DFT results

[vdW-DF-cx] TiNbCSn (space group P-6m2): average DOS within approximately ±0.4 eV of the Fermi level = 0.534 states/eV per atom
[HISS] Y2PdCu3Ga4 (space group C222): average DOS within approximately ±0.4 eV of the Fermi level = 0.386 states/eV per atom